We ran HSE06 on the Y_{Hf}-S_{O} complex in monoclinic hafnium dioxide (remark: a level of S_O–Y_Hf may be missing) and found that its metastable (4+/3+) defect level above the top of the valence band is 0.52 eV, its metastable (4+/3+) defect level below the bottom of the conduction band is 5.16 eV, its metastable (3+/2+) defect level above the top of the valence band is 2.15 eV, its metastable (3+/2+) defect level below the bottom of the conduction band is 3.54 eV, its metastable (2+/+) defect level above the top of the valence band is 1.22 eV and its metastable (2+/+) defect level below the bottom of the conduction band is 4.47 eV.